Computed values

## Cd₅HgS₄Se₂ in No. 164
PBEsol results
remark: doubtful
density of states within about 0.4 eV of the Fermi level: 0.291 states/eV per atom

## Y₄HfZrN₆ in No. 12, -1.2% biaxial strain in the (001) plane
PBEsol results
density of states within about 0.4 eV of the Fermi level: 0.185 states/eV per atom
energy relative to the unstrained cell: 5.333 meV/atom
mean in-plane stress, positive in tension: -5.464 GPa

## SnSi₆C₂Ge₅ in No. 160
r²SCAN+rVV10 results
density of states within about 0.4 eV of the Fermi level: 0.062 states/eV per atom

## NbRhBi in No. 216
PBEsol results
density of states within about 0.4 eV of the Fermi level: 1.124 states/eV per atom
spin polarisation near the Fermi level: 30.48 %
highest zone-centre vibration of the computed cell: 192.6 cm⁻¹
largest spin moment on one atom: 0.633 μB

## Ti₄N in No. 221
BLYP results
density of states within about 0.4 eV of the Fermi level: 1.069 states/eV per atom

## TiTaMnRu in No. 35
PBEsol results
density of states within about 0.4 eV of the Fermi level: 0.325 states/eV per atom
highest zone-centre vibration of the computed cell: 333.4 cm⁻¹

## WZrC₂ in No. 174
r²SCAN+SOC results
density of states within about 0.4 eV of the Fermi level: 0.491 states/eV per atom

## V₂NbRu in No. 123
LDA results
density of states within about 0.4 eV of the Fermi level: 0.701 states/eV per atom

## NiPdZn₁₀ in No. 12
r2SCAN results
density of states within about 0.4 eV of the Fermi level: 0.251 states/eV per atom

## CdPbGeO₄ in No. 26, -0.8% biaxial strain in the (100) plane
MN15-L results
density of states within about 0.4 eV of the Fermi level: 0.095 states/eV per atom

## PtMn in No. 123, +2.25% biaxial strain in the (110) plane, other dimensions held
PBEsol results
density of states within about 0.4 eV of the Fermi level: 0.598 states/eV per atom
highest zone-centre vibration of the computed cell: 210.1 cm⁻¹
largest spin moment on one atom: 3.633 μB
energy relative to the unstrained cell: 18.11 meV/atom
mean in-plane stress, positive in tension: 8.849 GPa
lab value: unstrained PtMn (tetragonal, P4/mmm): ordered moment = 4.3 μB (for Mn, 290 K)

## Ta₄Rh₃Au₅ in No. 8
HSE06 results
density of states within about 0.4 eV of the Fermi level: 0.439 states/eV per atom
energy of mixing from TaRh2 and TaAu2 in the Cmcm structure: 22.47 meV/atom